Simulation summary

Calculations on CrTaTi [Amm2] with DFT (r2SCAN) yield a magnetisation of 0.16 T and a spin polarisation at Fermi level of 1 %. Calculations on LaMg3Y2 [P4/mmm] with DFT (r2SCAN) yield a magnetisation of 0.004 T and a spin polarisation at Fermi level of 2 %. Calculations on C9H10EuN3O9 [P-1] with r2SCAN+rVV10 yield a magnetisation of 0.22 T. With DFT (r2SCAN), we obtain for InMg2NpO6 [R3] a magnetisation of 0.19 T. With DFT (r2SCAN), we obtain for CeNa5O5 [C2/m] a magnetisation of 0.073 T and a spin polarisation at Fermi level of -98 %. Calculations on NaV2Cl6 [C2/m] with r2SCAN+U yield a magnetisation of 0.28 T and a spin polarisation at Fermi level of 100 %. With DFT (r2SCAN), we obtain for Cu4HfMn [F-43m] a magnetisation of 0.57 T and a spin polarisation at Fermi level of -12 %. Calculations on sarcopside-type nickel(II) phosphate with r2SCAN+U yield a magnetisation of 0.17 T. With r2SCAN+U, we obtain for RbSrMnO4 [P212121] a magnetisation of 0.21 T. Calculations on Sr2FeN2 [P-1] with DFT (r2SCAN) yield a magnetisation of 0.050 T. Calculations on CaF6FeSn [P42nm] with r2SCAN+U yield a magnetisation of 0.33 T. Calculations on CaNi10Y [Pmmm] with DFT (r2SCAN) yield a magnetisation of 0.32 T and a spin polarisation at Fermi level of -60 %.